AgPbAsS3 (P21/c), (001) surface, 7.3 Å film / WC (remark: doubtful: it includes the strain energy of another functional's geometry) / surface energy σ: 0.30 J/m2
Ga5CoSr (P4/mmm), Ge incorporated on the Ga sublattice (GeGa) (12-fold site), substitution level 1/20 / DFT-r2SCAN / N(E) within ~0.4 eV of E_F: 0.367 states/eV per atom
Pd14MgSb (P4/mmm), Cd incorporated on the Pd sublattice (CdPd) (site 1 of 5), substitution level 1/28 / DFT-r2SCAN / energy of substitution: -1.07 eV
(10-11)-oriented alpha-quartz GeO2 surface (P3121), 13.8 Å thick film / DFT-HSE06 / surface energy σ: 1.51 J/m2
KScSe2 (R-3m), (11-20) surface, 3.9 Å film / DFT-PBEsol / surface energy σ: 0.38 J/m2
Sn2Mn3, (10-11) film, approximately 9 Å thick, with Ga on the outermost Sn sites / DFT-HSE06 / theoretical E_g: 0.00 eV
Ga3In5Te3Se5 (P1), neutral Se monovacancy (VSe) (site 2 of 5), 32 atoms per supercell / DFT (LDA) / theoretical highest occupied to lowest unoccupied eigenvalue gap: 0.119 eV
SnLiRbBr5Cl (P1) / SevenNet-l3i5+D3(BJ) (machine-learned potential) / volume per atom: 33.0 A^3/atom
K2Au2ZrTe4 (C222) / DFT-HSE06 / B_0: 23 GPa
Rh2WMg (P4/mmm) / DFT-PBEsol / N(E) within ~0.4 eV of E_F: 0.601 states/eV per atom
CaAg2SiS4 (I222) / DFT-r2SCAN / volume per atom: 21.2 A^3/atom
W2PbK2O8 (R-3m) / DFT-PBEsol / volume per atom: 16.8 A^3/atom
Ag3Cu2NiIr (Cm) / DFT-PBEsol / formation energy per atom: 0.26 eV atom⁻¹
Sr2CsO6I (R3) / DFT-r2SCAN / Voigt–Reuss–Hill shear modulus: 21.75 GPa / Young's modulus E in the Hill approximation: 58.61 GPa / single-crystal elastic constant C11: 106.1 GPa / single-crystal elastic constant C12: 51.27 GPa / single-crystal elastic constant C13: 48.71 GPa / single-crystal elastic constant C33: 76.28 GPa
(11-20)-oriented RuSrGe3 surface (P63/mmc), 6.1 Å thick film / DFT-r2SCAN / surface energy σ: 0.69 J/m2
Cu7Pd (Fm-3m), Ag incorporated on the Pd sublattice (AgPd), substitution level 1/4 / DFT-PBEsol / energy of substitution: 0.85 eV